Simulation summary

Formula  Space group  System  Method  Remark  Defect formation enthalpy ΔH_f [eV]
Ba2ScTaO6  P4/mmm  neutral Ba vacancy, 30-atom cell, from the pure elements  DFT (PBE)  -  8.01
TiMoAl10  P312, trigonal  neutral aluminum monovacancy (VAl) (site 3 of 5), 36-atom cell, from the pure elements  DFT (PBE)  -  2.05
Ba3SnTi2O9  Cmm2, orthorhombic  neutral barium monovacancy (VBa) (site 2 of 2), 30-atom cell, from the pure elements  MACE-MPA-0+D3(BJ) (machine-learned potential)  -  8.74
willemite-II Si3N4  I-43d, cubic  neutral hydrogen at an interstitial site (H_i), 28-atom cell, N-rich  r2SCAN+D4  doubtful: it includes the strain energy of another functional's geometry  3.70
Li3Pb  Fm-3m, cubic  neutral lithium antisite on the lead site (LiPb), 32-atom cell, Pb-rich  DFT (PBEsol)  -  1.56
ordered W0.5Mo0.5Si2  Cmmm, orthorhombic  neutral molybdenum monovacancy (VMo), 36-atom cell, from the pure elements  DFT (PBEsol)  -  3.75
tetragonal GeO2  -  neutral oxygen monovacancy (VO), 24-atom cell, Ge-rich  DFT-LDA  doubtful: it includes the strain energy of another functional's geometry  2.13
LiMgN  Pnma  neutral H interstitial, 24-atom cell, from the pure elements  LAK  doubtful: it includes the strain energy of another functional's geometry  2.36
Ga3AlO6  Cm  neutral O vacancy (site 4 of 6), 30-atom cell, from the pure elements  optB88-vdW  doubtful: it includes the strain energy of another functional's geometry  6.25
NaMgBO3  C2/c, monoclinic  neutral sodium monovacancy (VNa), 36-atom cell, from the pure elements  SevenNet-l3i5 (machine-learned potential)  -  3.46
In2GaAs3  I-4m2, tetragonal  neutral arsenic antisite on the gallium site (AsGa), 30-atom cell, from the pure elements  PBE+D3(BJ)  doubtful: it includes the strain energy of another functional's geometry  1.81
WSeTe  P-6m2, hexagonal  neutral native tungsten interstitial (W_i), 24-atom cell, from the pure elements  rev-vdW-DF2  -  4.35
TiSi3O8  Cmmm, orthorhombic  neutral oxygen monovacancy (VO) (site 3 of 3), 24-atom cell, from the pure elements  DFT (PBEsol)  -  6.15
MgCd3Zn2S6  P1, triclinic  neutral sulfur antisite on the cadmium site (SCd) (site 3 of 3), 24-atom cell, from the pure elements  SevenNet-0 (machine-learned potential)  -  2.95
TaNb2N3  P-6m2, hexagonal  neutral nitrogen monovacancy (VN) (next to 3 Nb and 3 Ta), 24-atom cell, from the pure elements  DFT (PBE)  -  4.51
InGa3Al2N6  P3m1  neutral O interstitial, 36-atom cell, from the pure elements  PBE+D3(BJ)  doubtful: it includes the strain energy of another functional's geometry  0.40